adsorbate-free Ru (0001) facet, C atom (in C12H10Mo; bonded to H and 2 C, and to 2 Ru of the surface) of reacted Mo(C6H6)2 (split into C12H10Mo (on Ru) and 2 × H (on Ru)), coverage 0.99 per nm² | r2SCAN ΔSCF on r2SCAN+rVV10 geometries (remark: not checked against measurements; other products may be lower) | core-level C 1s binding-energy shift (relative to C bonded to H, 2 C and Mo in gaseous Mo(C6H6)2, after adding the adsorbate-free surface's work function): -0.17 eV | initial-state part of the C 1s shift (relative to C bonded to H, 2 C and Mo in gaseous Mo(C6H6)2, after adding the adsorbate-free surface's work function): 2.42 eV | final-state (screening) part of the C 1s shift (relative to C bonded to H, 2 C and Mo in gaseous Mo(C6H6)2, after adding the adsorbate-free surface's work function): -2.59 eV
4H-SiC (P63mc), S on C's site, 4H polytype, charge +2, on the C site with 4 Si at 1.88 to 1.90 Å, atom: C with 4 Si at 1.83 to 1.91 Å, 3.1 Å from the defect | PBEsol ΔSCF on r2SCAN geometries (remark: such values missed their lab check) | core-level C 1s binding-energy shift (relative to the same site in the perfect crystal): 0.91 eV | core-level C 1s binding-energy shift (relative to the mean over C's sites in the perfect crystal): 0.88 eV
β-Si3N4 (0001) surface without adsorbates, C atom (bonded to 3 H and N; 1.9 Å above the adsorbate-free surface's top heavy atom) of intact adsorbed SiMe3(NMe2), coverage 0.67 per nm² | HSE06 ΔSCF on r2SCAN+rVV10 geometries (remark: not checked against measurements; the surface is metastable, as it has a lower form; at best metastable, as a reacted form is lower) | core-level C 1s binding-energy shift (relative to C bonded to 3 H and N in gaseous SiMe3(NMe2)): -0.18 eV
amorphous Al2O3 surface at a coverage of 7.2 OH per nm², C atom (in CH3O3S; bonded to 3 H and S) of reacted MeSO3H (split into CH3O3S (on Al) and H (on O)), coverage 0.90 per nm² | PBEsol ΔSCF on r2SCAN+rVV10 geometries (remark: not checked against measurements; one small patch, and a learned potential made the glass; the surface is metastable, as it has a lower form; other products may be lower) | core-level C 1s binding-energy shift (relative to C bonded to 3 H and S in gaseous MeSO3H): -0.79 eV
amorphous HfO2 with 6.7 OH per nm², C atom (bonded to H, C and N; 1.1 Å below the adsorbate-free surface's top heavy atom) of intact adsorbed imidazole, coverage 0.84 per nm² | PBEsol ΔSCF on r2SCAN+rVV10 geometries (remark: not checked against measurements; one small patch, and a learned potential made the glass) | core-level C 1s binding-energy shift (relative to C bonded to H, C and N in gaseous imidazole, 1.37 and 1.37 Å from its heavy neighbours): -0.80 eV
α-cristobalite SiO2(101) with 4.9 single silanols per nm², C atom (in C8H19N2OW; bonded to N and 3 C; one of 2 alike) of the adsorbed product of the step O-W(NtBu)2(NMe2)* + H2O → O-W(NtBu)2(OH)* + HNMe2 (earlier: W(NtBu)2(NMe2)2 binds at O-H and loses NMe2 as HNMe2), coverage 0.61 per nm² | PBEsol ΔSCF on r2SCAN+rVV10 geometries (remark: not checked against measurements; the product may have lower forms) | core-level C 1s binding-energy shift (relative to C bonded to N and 3 C in gaseous W(NtBu)2(NMe2)2): 0.12 eV
clean RuAl(110) surface, C atom (bonded to O and Mo, and to 2 Ru of the surface) of intact adsorbed Mo(CO)6, coverage 1.00 per nm² | PBEsol ΔSCF on r2SCAN+rVV10 geometries (remark: not checked against measurements; at best metastable, as a reacted form is lower) | core-level C 1s binding-energy shift (relative to C bonded to O and Mo in gaseous hexacarbonylmolybdenum, after adding the adsorbate-free surface's work function): -2.98 eV
SiO2 on the {0001} faces of 4H-SiC (structural model 2), C atom (bonded to 3 Si at 1.78 to 1.79 Å; 0.0 Å from the defect's centre; 0.8 Å into the 4H-SiC from the interface at the C face (000-1) of 4H-SiC) at a C dangling bond (backed by three Si) (charge -1; 0.8 Å into the 4H-SiC from the interface at the C face (000-1) of 4H-SiC) in a stack | r2SCAN ΔSCF on HSE06 geometries (remark: atoms' shifts narrowly missed their lab check; one small model of the interface) | core-level C 1s binding-energy shift (relative to the same atom without the defect): -2.43 eV
Si(100)-(2×1), with one OH and one H on each dimer, and every OH on the same side of the row, C atom (in C11H24N3Zr; bonded to 3 H and N; C-N 1.47 Å; one of 4 alike) of reacted ZrCp(NMe2)3 (turned into C11H24N3Zr (with H from the slab, on O)), coverage 0.85 per nm² | r2SCAN ΔSCF on r2SCAN+rVV10 geometries (remark: not checked against measurements; other products may be lower) | core-level C 1s binding-energy shift (relative to C bonded to 3 H and N in gaseous ZrCp(NMe2)3): -0.39 eV | initial-state part of the C 1s shift (relative to C bonded to 3 H and N in gaseous ZrCp(NMe2)3): 0.85 eV | final-state (screening) part of the C 1s shift (relative to C bonded to 3 H and N in gaseous ZrCp(NMe2)3): -1.24 eV
adsorbate-free Ir (111) facet, C atom (in C5H5; bonded to H and 2 C, and to Ir of the surface; C-C 1.49 Å, C-surface Ir 2.11 Å) of the adsorbed product of the step RuCp2 → Ru(C5H5)* + C5H5*, coverage 0.98 per nm² | r2SCAN ΔSCF on r2SCAN+rVV10 geometries (remark: not checked against measurements; the product may have lower forms) | core-level C 1s binding-energy shift (relative to C bonded to H, 2 C and Ru in gaseous RuCp2, after adding the adsorbate-free surface's work function): -0.61 eV | initial-state part of the C 1s shift (relative to C bonded to H, 2 C and Ru in gaseous RuCp2, after adding the adsorbate-free surface's work function): 1.78 eV | final-state (screening) part of the C 1s shift (relative to C bonded to H, 2 C and Ru in gaseous RuCp2, after adding the adsorbate-free surface's work function): -2.39 eV
Mo(110) with half a monolayer of O adsorbed at three-fold hollows in a (2×1) pattern, C atom (in C6H16NSi; bonded to 3 H and C; one of 4 alike) of reacted SiH3(NiPr2) (split into C6H16NSi (on O) and H (on Mo)), coverage 0.89 per nm² | r2SCAN ΔSCF on r2SCAN+rVV10 geometries (remark: not checked against measurements; other products may be lower; the hole is probably overscreened in this small cell) | core-level C 1s binding-energy shift (relative to C bonded to 3 H and C in gaseous SiH3(NiPr2), after adding the adsorbate-free surface's work function): 0.10 eV | final-state (screening) part of the C 1s shift (relative to C bonded to 3 H and C in gaseous SiH3(NiPr2), after adding the adsorbate-free surface's work function): -0.85 eV
H/Si0.5Ge0.5(100)-(2×1) with two H per dimer, one on each atom, C atom (in C5H11O2; bonded to H, 2 O and C) of reacted tBuCOOH (turned into C5H11O2 (with H from the slab, on Si)), coverage 0.82 per nm² | PBEsol ΔSCF on r2SCAN+rVV10 geometries (remark: not checked against measurements; one random arrangement of the alloy; other products may be lower) | core-level C 1s binding-energy shift (relative to C bonded to 2 O and C in gaseous tBuCOOH): -2.25 eV